First-principles data

At the PBE level, Fe₅Co₂Pd₃ (P4/mmm, #123) shows a V/N of 12.9 Å³/atom.
At the PBE+D3(BJ) level, Bi_Zr in ZrPtS₄ (P3m1, #156) (1 in every 4 substituted) shows a lattice parameter a of 3.644 Å, a cell parameter along the c axis of 10.62 Å, a mean dopant-site bond length (CN = 6) of 2.702 Å and a change in average atomic volume of -0.065 %.
At the PBE level, Hf₂CO (R3̄m, #166) shows a lattice parameter a of 3.255 Å and a cell parameter along the c axis of 16.09 Å.
According to PBE+D3(BJ), Bi_S in wurtzite CdS (P6₃mc, #186) (1 in every 18 substituted) has a M_tot per cell of 0.999 Bohr magnetons and a largest single-site spin moment (m_max) of 0.451 Bohr magnetons.